DFT results

Compound; Space group; Case; Method; Remark; Result
SrY2O4; Fd-3m; Ca substituting for Y, 1 in 8; PBEsol; doubtful: the moment doesn't fit the electron count, so bands are partly filled on this k-mesh; "total magnetic moment per cell 0.778 Bohr magnetons; maximum spin magnetic moment on a single atom 0.092 Bohr magnetons"
FeZnPO₅; P1̄, no. 2; V_{Fe}⁰ center (site 1 of 2), 32-atom cell; optB88-vdW; -; "total magnetic moment per cell 4 Bohr magnetons; maximum spin magnetic moment on a single atom 3.092 Bohr magnetons"
RuLaBa₂O₆; R3̄, no. 148; V_{Ba}⁰ center, 30-atom cell; vdW-DF2; "not the ground state; doubtful: the moment doesn't fit the electron count, so bands are partly filled on this k-mesh"; "total magnetic moment per cell 5.439 Bohr magnetons; maximum spin magnetic moment on a single atom 1.837 Bohr magnetons"
ordered Hf₀.₅Ti₀.₅Br₃; P3̄1m, no. 162; Se_{Br} center, 5.56% Se; HSE06+D3(BJ); -; "total magnetic moment per cell 3 Bohr magnetons; maximum spin magnetic moment on a single atom 1.517 Bohr magnetons"
α-As2Te3; C2/m; Ta substituting for As (6-fold site), 1 in 12; PBEsol; doubtful: the moment doesn't fit the electron count, so bands are partly filled on this k-mesh; "total magnetic moment per cell 0.696 Bohr magnetons; maximum spin magnetic moment on a single atom 0.432 Bohr magnetons"
β′-MoO₃; -; Hf_{Mo} center (site 2 of 2), 1 in 8; SCAN; -; "total magnetic moment per cell 2 Bohr magnetons; maximum spin magnetic moment on a single atom 0.662 Bohr magnetons"
ordered Sr₀.₅Ca₀.₅SnO₃; Pmn2₁, no. 31; N_{O} center (site 4 of 4), 1 in 24; r²SCAN+rVV10; -; "total magnetic moment per cell 1 Bohr magnetons; maximum spin magnetic moment on a single atom 0.731 Bohr magnetons"
sodalite-type Al₆Ca₄O₁₃; -; Mo_{Ca} center, 1 in 8; r2SCAN; -; total magnetic moment per cell 2 Bohr magnetons
CoTa₆C₃S₆; C2/m, no. 12; V_{Ta}⁰ center (6-fold site), 32-atom cell; HSE12; -; "total magnetic moment per cell 5.224 Bohr magnetons; maximum spin magnetic moment on a single atom 2.552 Bohr magnetons"
Al2Ge2O7; P21/m; Sb substituting for Ge (site 1 of 2), 1 in 8; r2SCAN; -; "total magnetic moment per cell 1 Bohr magnetons; maximum spin magnetic moment on a single atom 0.203 Bohr magnetons"
InHS; P1̄, no. 2; As_{S} center, 1 in 8; rVV10; -; "total magnetic moment per cell 0.978 Bohr magnetons; maximum spin magnetic moment on a single atom 0.217 Bohr magnetons"
chalcopyrite GaCuS₂; -; Ti_{Ga} center, 25% Ti; PBEsol+U; -; "total magnetic moment per cell 1 Bohr magnetons; maximum spin magnetic moment on a single atom 0.776 Bohr magnetons"
YLiB₄H₁₆; P4̄2m, no. 111; V_{H}⁰ center (site 2 of 3), 44-atom cell; PBEsol+SOC; -; "total magnetic moment per cell 1 Bohr magnetons; maximum spin magnetic moment on a single atom 0.292 Bohr magnetons; largest magnitude of the atomic orbital moment μ_L 0.004 Bohr magnetons"
Al₆GaSb₇; R3m, no. 160; V_{Sb}⁰ center (site 2 of 7), 42-atom cell; optB88-vdW; doubtful; "total magnetic moment per cell 0.151 Bohr magnetons; maximum spin magnetic moment on a single atom 0.011 Bohr magnetons"
PtSn₃S₄Se₄; P3m1, no. 156; V_{Pt}⁰ center, 48-atom cell; vdW-DF2; doubtful: the moment doesn't fit the electron count, so bands are partly filled on this k-mesh; "total magnetic moment per cell 1.022 Bohr magnetons; maximum spin magnetic moment on a single atom 0.091 Bohr magnetons"
MnLiSb; P4/nmm, no. 129; Se_{Sb} center, 1 in 8; r2SCAN; doubtful; "total magnetic moment per cell 0.000 Bohr magnetons; maximum spin magnetic moment on a single atom 4.307 Bohr magnetons"
ordered Mg₀.₁₂₅Zn₀.₈₇₅S₀.₈₇₅Te₀.₁₂₅; P1, no. 1; V_{Zn}⁰ center (site 6 of 7), 32-atom cell; MS0; doubtful: the moment doesn't fit the electron count, so bands are partly filled on this k-mesh; "total magnetic moment per cell 1.106 Bohr magnetons; maximum spin magnetic moment on a single atom 0.301 Bohr magnetons"
Mn₃VTe₈; -; Cr_{Mn} center in a sheet, 1 in 9; optB88-vdW; doubtful; total magnetic moment per cell 29.79 Bohr magnetons
Zn₂CdO₃; Pm, no. 6; Fe_{Zn} center (site 2 of 4), 1 in 8; r²SCAN+rVV10; doubtful: the moment doesn't fit the electron count, so bands are partly filled on this k-mesh; "total magnetic moment per cell 4.562 Bohr magnetons; maximum spin magnetic moment on a single atom 3.682 Bohr magnetons"
Sn₂TlBr₅; Fmmm, no. 69; Cd_{Tl} center, 1 in 4; TASK; -; "total magnetic moment per cell 1 Bohr magnetons; maximum spin magnetic moment on a single atom 0.395 Bohr magnetons"
TcCa₂LiH₆; Fm3̄m, no. 225; Fe_{Tc} center, 1 in 4; PBEsol+SOC; -; "total magnetic moment per cell 1.001 Bohr magnetons; maximum spin magnetic moment on a single atom 0.738 Bohr magnetons; largest magnitude of the atomic orbital moment μ_L 0.022 Bohr magnetons"
Pd₂MnO₆; P3̄1m, no. 162; V_{Pd}⁰ center, 27-atom cell; r2SCAN; -; "total magnetic moment per cell 5.001 Bohr magnetons; maximum spin magnetic moment on a single atom 2.444 Bohr magnetons"
MgC₂; P4₂/mnm, no. 136; Ag_{Mg} center, 1 in 16; BLYP; -; "total magnetic moment per cell 1 Bohr magnetons; maximum spin magnetic moment on a single atom 0.363 Bohr magnetons"
SrAgCrSe3; P21/m; Br substituting for Se (next to 3 Ag and 1 Cr), 8.33% Br; TASK; -; "total magnetic moment per cell 13 Bohr magnetons; maximum spin magnetic moment on a single atom 3.874 Bohr magnetons"